Simulation summary

Crystal & Symmetry & Case & Functional & Remark & E$_{form}$ [eV] \\
\hline
Ca$_2$Rh$_3$AlSi$_4$ & P$\bar{4}$m2, tetragonal & neutral vacancy on the Ca sublattice, 30-atom host supercell, chemical potentials taken from the elemental phases & GGA-PBEsol & - & 3.6 \\
gamma TiAl & - & neutral Ti-on-Al antisite defect, 32-atom host supercell, Al-rich regime & LAK & doubtful: it includes the strain energy of another functional's geometry & 2.3 \\